Computed values

r2SCAN+rVV10 gives the etch step (*N)SiF3 + ClF3(g) → *N(ClF2) + SiF4(g) (ClF3 breaking the last Si-N back bond; once the site has reacted with 2 HF) on amorphous Si3N4 with 4.3 F and 4.3 NH per nm² (at the Si that starts bonded to F at 1.57, F at 1.58, F at 1.58 and N at 1.67 Å, whose 1.67 Å bond breaks, 1.16 nm² cell) (remark: its edge-sharing tetrahedra may be unusually reactive; one patch of a glass that a learned potential made; one site of one small amorphous model; the surface is metastable, as it has a lower form) a zero-point contribution to ΔE_rxn from separated reactants to separated products of -0.01 eV.

r2SCAN+rVV10 gives the ligand transfer F* + TiCl4 → Cl* + TiFCl3, which hands Cl to a top Al atom (originally bonded to 3 O and 3 F; already with 2 Cl in place of as many F) on fluorinated α-Al2O3(0001), θ(F) = 15.3 nm⁻² (1.37 nm² cell) (remark: a surface atom is also pulled from its site; the product has a lower form) a zero-point vibrational energy correction to the overall reaction energy, separated reactants to separated products of -0.06 eV.

r2SCAN+rVV10 predicts that the etch step *Ni + *F → NiF(g) (the Ni is an adatom, and takes F from the terrace) on Ni(111) whose terrace holds 1.2 F atoms per nm² (0.83 nm² cell) (remark: the open-shell product is less sure) has a zero-point correction to the reaction energy to the separated products of -0.04 eV.

r2SCAN+rVV10 gives the reaction Ta-O + HBr → Ta-Br + H-O of one molecule with one Ta-O bond in amorphous Ta2O5 network (at one 1.93 Å bond picked as typical, with the attacked Ta bonded to 5 O, and the leaving O to 2 Ta at an angle of 135° to the bond) (remark: a learned potential made the glass; other bonds change too; the molecule falls apart with next to no barrier; the attacked bond doesn't fully break; includes a lasting rearrangement of the glass) a ΔZPE of reaction (vs. free molecule + bare glass) of 0.16 eV.

r2SCAN+rVV10 predicts that the reaction Si-O + HF → Si-F + H-O of one molecule with one Si-O bond in amorphous La2Si2O7 network (at one 1.61 Å bond picked for a low transition state, with the attacked Si bonded to 4 O, and the leaving O to 1 Si and 2 La at angles of 121° and 125° to the bond) (remark: a learned potential made the glass; other bonds change too; the attacked bond doesn't fully break) has a ΔZPE of reaction (vs. free molecule + bare glass) of 0.11 eV.

r2SCAN+rVV10 predicts that the reaction Cl* + H* → HCl(g) (recombinative desorption) at the two atoms of the upper terrace's last dimer (Si-Cl and Ge-H) on otherwise H-covered Si(001)-2×1 with rebonded SB steps (4.73 nm² cell) has a zero-point energy correction to the reaction energy to the separated products of -0.07 eV.

r2SCAN+rVV10 gives the etch step Cl(g) → Cl (on its neighbour Si), with the surface's Si-Si parted (the first reaction of Cl• near the Si-Si dimer bond of (*O)(*Si)(*SiCl)SiCl; O inserted in one of its back bonds) on Si(100)-(2×1) slab fully Cl-capped at the dimers, one Cl per dimer atom (1.18 nm² cell) (remark: without the halogen atom's spin-orbit coupling) a ZPE(product) − ZPE(separated reactants) of 0.02 eV.

r2SCAN+rVV10 gives the reaction AlMe3 → AlMe2* + Me* (dissociative adsorption) on W(110), with half a layer of O in threefold hollows (2×1) (1.13 nm² cell) a ZPE contribution to the overall reaction energy, from the separated reactants to the product of 0.08 eV.

r2SCAN+rVV10 gives the etch step O3(g) → 3 O (each on 3 Ti) (O3 breaking its O-O bond) on bare TiN(111), ending in Ti (0.93 nm² cell) (remark: its electronic state is in doubt; r2SCAN+rVV10's magnetism here may be an artefact) a ZPE(product) − ZPE(separated reactants) of 0.06 eV.

r2SCAN+rVV10 gives the etch step (*C)2(*CH)CH → the surface without it + CH2(g) (CH2 leaving, with its neighbour's H) on 2×1 dimer-reconstructed diamond(100) surface, one H per dimer atom (1.01 nm² cell) (remark: for the first to leave a perfect terrace; its electronic state is in doubt; other bonds change too) a zero-point correction to the reaction energy to the separated products of -0.48 eV.

r2SCAN+rVV10 gives the ligand transfer F* + Sn(acac)2 → acac* + SnF(acac), which hands acac to a top Sc atom (originally bonded to 5 F) on ScF3(100) (5-fold-coordinated site) (1.62 nm² cell) (remark: the product has a lower form) a zero-point vibrational energy correction to the overall reaction energy, separated reactants to separated products of 0.01 eV.

r2SCAN+rVV10 predicts that the ligand transfer F* + GaCl3 → Cl* + GaFCl2, which hands Cl to a top Mg atom (originally bonded to 5 F) on MgF2 (110) surface (1.58 nm² cell) (remark: the ligand ends on another atom) has a zero-point vibrational energy correction to the overall reaction energy, separated reactants to separated products of -0.01 eV.

r2SCAN+rVV10 predicts that the reaction In-O + HCl → In-Cl + H-O of one molecule with one In-O bond in amorphous In2O3 (at one 2.33 Å bond picked for a low transition state, with the attacked In bonded to 6 O, and the leaving O to 4 In at angles of 105°, 120° and 134° to the bond) (remark: a learned potential made the glass; other bonds change too; the molecule falls apart with no barrier; includes a lasting rearrangement of the glass) has a ΔZPE of reaction (vs. free molecule + bare glass) of 0.18 eV.

r2SCAN+rVV10 predicts that the etch step *YF2 + *O + HF(g) + HF(g) → *YF2-F + *O-H + HF(g) (HF splitting its H-F bond over YF2 and O, with a second HF as the proton's relay) on fluorinated bixbyite Y2O3(111), with 3.1 bridging F per nm² (1.94 nm² cell) has a zero-point contribution to ΔE_rxn from separated reactants to separated products of 0.10 eV.

r2SCAN+rVV10 predicts that the etch step F(g) → F (on its neighbour Ge), with the surface's Ge-Ge parted (the first reaction of F• near the Ge-Ge chain bond of (*Ge)(*GeF)2GeF) on Ge(110), with one F on each top Ge atom (1.36 nm² cell) has a ZPE(product) − ZPE(separated reactants) of 0.05 eV.

r2SCAN+rVV10 gives the reaction Ca-O + H2 → Ca-H + H-O of one molecule with one Ca-O bond in amorphous CaMgSi2O6 network (at one 2.47 Å bond picked as typical, with the attacked Ca bonded to 5 O, and the leaving O to 1 Si, 2 Mg and 1 Ca at angles of 92°, 97° and 117° to the bond) (remark: a learned potential made the glass; other bonds change too; includes a lasting rearrangement of the glass) a ΔZPE of reaction (vs. free molecule + bare glass) of 0.20 eV.